First-principles data

## (100)-oriented cubic Ta₃Zn₂N surface (P4₁32, No. 213), TaN termination above Zn
r²SCAN results
work function Φ: 4.0 eV

## (010)-oriented monoclinic Sr₃Ga₃Al surface (C2/m, No. 12), Sr₃Ga₃Al termination above Sr₃Ga₃Al
r²SCAN results
work function Φ: 3.1 eV

## (101̄0)-oriented hexagonal YFeCo₃B surface (P6/mmm, No. 191), FeB termination above 4 Co
r²SCAN results
work function Φ: 4.8 eV

## (101)-oriented tetragonal Zn₂InGa₂ surface (I4/mmm, No. 139), a half layer of In termination above Ga
r²SCAN results
work function Φ: 4.3 eV

## (0001)-oriented CuPt-ordered In₂SbAs surface, Sb termination above In
r²SCAN+rVV10 results
work function Φ: 5.8 eV

## (010)-oriented orthorhombic ScMn₂ surface (Cmcm, No. 63), Mn termination above 2 Sc
r²SCAN results
work function Φ: 3.6 eV

## (101̄0)-oriented hexagonal LaZn₅ surface (P6/mmm, No. 191), LaZn termination above Zn
r²SCAN results
work function Φ: 3.0 eV

## (010)-oriented orthorhombic CeNi₄Si surface (Cmmm, No. 65), Ni termination above 2 Ni
r²SCAN results
work function Φ: 5.0 eV

## (211)-oriented quadruple perovskite LaCu₃Ru₄O₁₂ surface, O termination above CuRu (out of LaCuRu₂) and O
r²SCAN results
work function Φ: 4.9 eV

## (001)-oriented tetragonal Ir₂NiSi surface (I4/mcm, No. 140), NiSi termination above 2 Ir
r²SCAN results
work function Φ: 4.6 eV

## (101)-oriented orthorhombic CuAl surface (Pmma, No. 51), Al termination above Cu
r²SCAN results
work function Φ: 4.4 eV

## (051)-oriented orthorhombic Cu₂SnO₃ surface (Imm2, No. 44), CuO termination above Cu
r²SCAN results
work function Φ: 4.9 eV